DFT results

| compound | case | functional | remark | result |
|---|---|---|---|---|
| polar orthorhombic (Pca21) HfO2 with Al on 3.12% of the cation sites and Ta on 3.12% of the cation sites | stress-free, one quasi-random Hf30AlTaO64 cell | DFT (LDA) | - | εr^S (static, mean) 21.5; static dielectric constant for E ∥ a (long axis), clamped cell 19.1; static dielectric constant along b at fixed strain 23.8; static dielectric constant along the polar c axis at fixed strain 21.6 |
| tetragonal (P42/nmc) Hf0.5Zr0.5O2 with Sr on 3.12% of the cation sites and compensating vacancies on 1.56% of the O sites | clamped to the polar phase's (001) plane at +1% biaxial strain, in its own lowest orientation, one quasi-random Zr16Hf15SrO63 cell | DFT (LDA) | the same calculation in r2SCAN+rVV10 missed its lab check; the tetragonal cell is distorted, and is tetragonal only on average | εr^S (static, mean) 32.4; static permittivity normal to the film at fixed strain, with its fourfold axis in the film's plane 42.1; smallest principal static relative permittivity, strain-clamped 19.8; intermediate principal static κ at fixed strain 34.8; largest principal static εr at constant strain 42.5 |
| tetragonal (P42/nmc) Hf0.5Zr0.5O2 doped with Ge on 6.25% of the cation sites, plus uncompensated vacancies on 1.56% of the O sites | stress-free, one quasi-random Hf15Zr15Ge2O63 cell | r2SCAN+rVV10 | this method missed its lab check; the tetragonal cell is distorted, and is tetragonal only on average; functionals disagree widely | εr^S (static, mean) 42.5; smallest principal static relative permittivity, strain-clamped 20.5; intermediate principal static κ at fixed strain 39.8; largest principal static εr at constant strain 67.1 |
| Ti-doped monoclinic Hf0.5Zr0.5O2 (P21/c) with 6.25% of cation sites substituted | clamped to the polar phase's (111) plane at +1% biaxial strain, in its own lowest orientation, one quasi-random Hf15Zr15Ti2O64 cell | DFT-PBEsol | not checked against measurements | εr^S (static, mean) 22.0; strain-clamped static relative permittivity normal to the film, long axis at about 55° and twofold axis at about 55° to the normal, which lies in the obtuse angle 23.5; ε∞ (mean) 5.47; smallest principal static relative permittivity, strain-clamped 18.1; intermediate principal static κ at fixed strain 23.4; largest principal static εr at constant strain 24.6 |
| tetragonal P42/nmc phase of HfO2 with Gd (12.5% of cation sites) and Ce (6.25% of cation sites), charge-balanced by vacancies on 3.12% of the O sublattice | stress-free, one quasi-random Hf26Gd4Ce2O62 cell | DFT-PBEsol | the same calculation in r2SCAN+rVV10 missed its lab check; the tetragonal cell is distorted, and is tetragonal only on average | εr^S (static, mean) 29.6; smallest principal static relative permittivity, strain-clamped 27.4; intermediate principal static κ at fixed strain 28.6; largest principal static εr at constant strain 32.7 |
| P21/c HfO2 co-doped with 12.5% La and 6.25% Ti on the cation sublattice, charge-compensated by vacancies on 3.12% of O sites | stress-free, one quasi-random Hf26La4Ti2O62 cell | DFT (LDA) | - | εr^S (static, mean) 20.6; smallest principal static relative permittivity, strain-clamped 16.3; intermediate principal static κ at fixed strain 21.2; largest principal static εr at constant strain 24.3 |
| barium-doped ZrO2 in the polar Pca2_1 phase, Ba on 3.12% of cation sites with compensating V_O on 1.56% of O sites | (001) film at -2% biaxial strain, one quasi-random Zr31BaO63 cell | DFT-r2SCAN | not checked against measurements | εr^S (static, mean) 24.3; static dielectric constant normal to the film at fixed strain 27.5; ε∞ (mean) 5.02; static dielectric constant for E ∥ a (long axis), clamped cell 20.9; static dielectric constant along b at fixed strain 24.4; static dielectric constant along the polar c axis at fixed strain 27.5 |
| tetragonal (P42/nmc) ZrO2 | clamped to the polar phase's (011) plane at 0% biaxial strain, in its own lowest orientation | DFT-r2SCAN | the same calculation in r2SCAN+rVV10 missed its lab check | εr^S (static, mean) 61.5; static permittivity normal to the film at fixed strain, with its fourfold axis in the film's plane 85.5; smallest principal static relative permittivity, strain-clamped 17.7; intermediate principal static κ at fixed strain 81.5; largest principal static εr at constant strain 85.5 |
| Hf0.5Zr0.5O2:Ca (6.25 cat%) in the monoclinic P21/c phase with compensating V_O on 3.12% of sites | clamped to the polar phase's (111) plane at +2% biaxial strain, in its own lowest orientation, one quasi-random Hf15Zr15Ca2O62 cell | DFT (LDA) | not checked against measurements | εr^S (static, mean) 18.9; strain-clamped static relative permittivity normal to the film, long axis at about 55° and twofold axis at about 55° to the normal, which lies in the obtuse angle 19.6; ε∞ (mean) 5.15; smallest principal static relative permittivity, strain-clamped 16.4; intermediate principal static κ at fixed strain 19.8; largest principal static εr at constant strain 20.6 |
| Be-doped, O-deficient tetragonal HfO2 (P42/nmc) with Be on 3.12% of cation sites and compensating vacancies on 1.56% of O sites | clamped to the polar phase's (001) plane at 0% biaxial strain, in its own lowest orientation, one quasi-random Hf31BeO63 cell | DFT (LDA) | the same calculation in r2SCAN+rVV10 missed its lab check; the tetragonal cell is distorted, and is tetragonal only on average | εr^S (static, mean) 32.3; static permittivity normal to the film at fixed strain, with its fourfold axis in the film's plane 34.3; smallest principal static relative permittivity, strain-clamped 19.9; intermediate principal static κ at fixed strain 34.3; largest principal static εr at constant strain 42.7 |
| lutetium-doped HfO2 in the polar Pca2_1 phase, Lu on 6.25% of cation sites with compensating V_O on 1.56% of O sites | (001) film at 0% biaxial strain, one quasi-random Hf30Lu2O63 cell | DFT-PBEsol | not checked against measurements | εr^S (static, mean) 22.0; static dielectric constant normal to the film at fixed strain 22.5; ε∞ (mean) 5.07; static dielectric constant for E ∥ a (long axis), clamped cell 19.7; static dielectric constant along b at fixed strain 23.9; static dielectric constant along the polar c axis at fixed strain 22.5 |
| Hf0.5Zr0.5O2 in the polar orthorhombic Pca2_1 structure with Al replacing 3.12% and Y replacing 3.12% of the cations, charge-balanced by vacancies on 1.56% of the O sites | stress-free, one quasi-random Hf15Zr15AlYO63 cell | DFT-HSE06 | - | εr^S (static, mean) 23.0; static dielectric constant for E ∥ a (long axis), clamped cell 19.1; static dielectric constant along b at fixed strain 24.6; static dielectric constant along the polar c axis at fixed strain 25.4 |